Computed values

crystal  symmetry  functional  remark  result
BaZn2Ga2  I4/mmm, no. 139  r²SCAN  -  resistivity–mean free path product along the worst axis 14.9 ×10⁻¹⁶ Ω m²
CuPdF4  P21/c  r2SCAN+U  -  saturation magnetic polarisation Js 0.15 T
Zr3Rh2IrGa3  P-62m, no. 189  r²SCAN  -  N(EF) 0.53 per eV per atom
La4MgIn3  I4/mmm, no. 139  r²SCAN  -  intensity reflection coefficient at 450 nm 58 %; intensity reflection coefficient at 550 nm 59 %; intensity reflection coefficient at 633 nm 55 %; intensity reflection coefficient at 650 nm 55 %
YZr2Rh2  I4/mmm, no. 139  r²SCAN  -  electric field gradient Vzz at Y 2.36 ×10²¹ V/m²; asymmetry parameter η of the Y EFG tensor 0.00; electric field gradient Vzz at Zr 7.98 ×10²¹ V/m²; asymmetry parameter η of the Zr EFG tensor 0.00; absolute value of the nuclear quadrupole coupling constant of zirconium 34.0 MHz; highest pure quadrupole resonance frequency of zirconium 10.2 MHz
Ca8AgIn2  C2/m, no. 12  r²SCAN  -  real permittivity ε′ at 633 nm -6.7; imaginary part of the dielectric function at 633 nm 11
MnV2Te6  C2/m, no. 12  r2SCAN+rVV10  -  highest spin moment in any atom-centred sphere 3.49 Bohr magnetons
Ti4CrFe3  P4/mmm, no. 123  r²SCAN  -  calculated E_gap 0.0 eV
TlTi5Se8  C2/m, no. 12  r²SCAN  -  Fermi-level DOS projected onto Tl 6s orbitals (per eV per Tl atom) 0.006; Fermi-level DOS projected onto Tl 6p orbitals (per eV per Tl atom) 0.11; Fermi-level DOS projected onto Ti 3d orbitals (per eV per Ti atom) 0.81; Fermi-level DOS projected onto Se 4p orbitals (per eV per Se atom) 0.059
TlWOCl4  C2/m, no. 12  r2SCAN+U+rVV10  -  hole density-of-states effective mass 1.9 m_e; valence-band effective DOS at 300 K 6.3e+19 per cm³; energy offset ΔE to the next same-spin valence band 0.88 eV
C16H14MnN3O4  P-1, no. 2  r2SCAN+rVV10  -  ⟨q_Bader⟩(N) -1.31 e; ⟨q_Bader⟩(H) 0.09 e; ⟨q_Bader⟩(Mn) 1.29 e; ⟨q_Bader⟩(C) 0.39 e; ⟨q_Bader⟩(O) -1.22 e
EuRuSn3  Pm-3n, no. 223  r²SCAN  -  absolute value of the spin moment μS at the Ru site (SOC included) 0.15 Bohr magnetons; total spin magnetization with SOC 6.68 μB per formula unit
TaNb2W8  C2/m, no. 12  r²SCAN  -  B0 280 GPa
W2Rh9Pt  P4/mmm  r²SCAN  -  avg. Bader vol. (W) 12.8 Å³; avg. Bader vol. (Rh) 14.1 Å³; avg. Bader vol. (Pt) 16.5 Å³
Y2NiRhAl  Imm2  r²SCAN  -  B0 104 GPa
BiHgN  P-1, no. 2  r2SCAN+rVV10  -  N(EF) with SOC 0.26 per eV per atom
manganese(III) arsenate  Pnma, no. 62  r2SCAN+U  -  shortest As–O distance 1.68 Å; shortest Mn–O distance 1.87 Å
Ti3Fe20B6  Fm-3m, no. 225  r²SCAN  -  Ti 3d electron count per atom (filled states) 2.9; titanium 3d band centre (filled states only, Fermi level at zero) -2.17 eV; Fe 3d electron count per atom (filled states) 6.7; iron 3d band centre (filled states only, Fermi level at zero) -2.82 eV; B 2p electron count per atom (filled states) 3.0; boron 2p band centre (filled states only, Fermi level at zero) -4.31 eV
Rb2LiAs  Cmcm, no. 63  r2SCAN + spin-orbit coupling  -  Eg (r2SCAN+SOC) 1.12 eV
Zr2NbAu  P4/mmm  r²SCAN  metallic, and in good metals electrons carry most of the heat  electronic contribution to the thermal conductivity at 300 K (Wiedemann–Franz law) 23 W/m·K; Pugh ratio (K/G) 3.50; longitudinal acoustic velocity 4.33 km/s; transverse wave speed cT 1.97 km/s; mean sound velocity vm 2.22 km/s; Debye temperature 243 K; theoretical minimum κL 0.62 W/m·K
SrLaMnWO6  I-4, no. 82  r2SCAN+U  -  absolute value of the spin moment μS at the Mn site (SOC included) 4.13 Bohr magnetons; absolute value of the spin moment μS at the W site (SOC included) 0.38 Bohr magnetons
CaPu2Te4  I-42d, no. 122  r2SCAN+rVV10  -  avg. Bader vol. (Ca) 14.6 Å³; avg. Bader vol. (Pu) 22.6 Å³; avg. Bader vol. (Te) 37.8 Å³
CaMnO(AsO4)  P212121, no. 19  r2SCAN+U  -  total magnetic moment per atom 0.5 μB/atom
Fe4Rh2Pd5  C2/m, no. 12  r²SCAN  -  volume per atom 14 Å3/atom